- clean (1̄11) face of HfO₂ in the monoclinic phase, surface Hf atom (bonded to 6 O, and to O of the adsorbate; 0.8 Å below the adsorbate-free surface's top heavy atom; one of 2 alike) beside reacted H2O2 (split into HO2 (on Hf) and H (on O)), θ = 0.76 nm⁻²: HSE06 ΔSCF on r2SCAN+rVV10 geometries (remark: its lab check passed, but had no case like this; its calibration, in a metal, may not carry over; other products may be lower; less sure for a transition metal in a compound) core-level Hf 4f7/2 binding energy (from the vacuum level of the adsorbate-free surface, calibrated to one measured line) 21.49 eV